{"compound": "lead iodide (PbI₂)", "system": "nanosheet, two layers, parallel, I over I", "method": "PBE+D3(BJ)", "VBM depth below vacuum [eV]": 6.19}
{"compound": "Bi2Se2Te", "system": "sheet, two layers, parallel, Se over Se", "method": "PET-OMat-S+D3(BJ) (machine-learned potential)", "bilayer E_bind per unit area [J/m^2]": 0.178}
{"compound": "orthorhombic Fe₂CoPt₃NiRh", "space_group": "Pmm2", "system": "1 + 1 superlattice", "method": "GGA-PBE", "cell volume per atom [Å³/atom]": 13.5}
{"compound": "hafnium disulfide (HfS₂)", "system": "nanosheet, two layers, parallel, S over Hf", "method": "PBE+D3(BJ)", "VBM depth below vacuum [eV]": 6.31}
{"compound": "Bi₂Te₂S", "system": "nanosheet, two layers, parallel, Te over S", "method": "PBE+D3(BJ)", "VBM depth below vacuum [eV]": 5.08}
{"compound": "orthorhombic Ti₂TaVMo₂", "space_group": "Pmma", "system": "2 + 2 superlattice", "method": "GGA-PBEsol", "density [g/cm3]": 8.996, "mean NN distance [Å]": 2.680, "lattice parameter a [Å]": 5.031, "lattice constant b [Å]": 5.273, "lattice parameter c [Å]": 7.229, "mean interatomic distance between tantalum and its 16 nearest neighbouring atoms [Å]": 3.057}
{"compound": "trigonal Ti₂MoWC₂", "space_group": "P3m1", "system": "1 + 1 superlattice", "method": "MACE-MPA-0 (machine-learned potential)", "polycrystalline shear modulus in the Voigt-Reuss-Hill approximation [GPa]": 84.83, "VRH-averaged elastic modulus E [GPa]": 229.6, "elastic stiffness coefficient c11 [GPa]": 449.0, "elastic stiffness coefficient c12 [GPa]": 182.5, "elastic stiffness coefficient c13 [GPa]": 156.2, "elastic stiffness coefficient c33 [GPa]": 460.6}
{"compound": "InS", "system": "sheet, two layers, turned 180°, S over In", "method": "PBE+D3(BJ)", "calculated Eg^dir [eV]": 1.478}
{"compound": "monoclinic Hf₂Ti₂CN", "space_group": "P2", "system": "2 + 2 superlattice", "method": "GGA-PBEsol", "ΔEf [eV atom⁻¹]": -0.99}
{"compound": "rock-salt CaTe", "space_group": "Fm-3m", "method": "GGA-PBE", "directional harmonic mean hole mass ⟨1/mh*⟩⁻¹ [m_0]": 0.309}
{"compound": "orthorhombic BaSrZrSnO₆", "space_group": "Pmm2", "system": "2 + 2 superlattice", "method": "rigid-ion Morse (force field)", "cell volume per atom [Å³/atom]": 14.2}
{"compound": "molybdenum ditelluride (MoTe₂)", "system": "nanosheet, two layers, turned 180°, Te over Te", "method": "rev-vdW-DF2", "calculated Eg [eV]": 1.09}